Within r2SCAN meta-GGA, ZnPdSr (No. 74) (nonmagnetic calculation) is found to have a density of 6.89 g/cm³, a cohesive energy of 2.92 eV/atom and a states at Fermi level of 0.516 per eV per atom.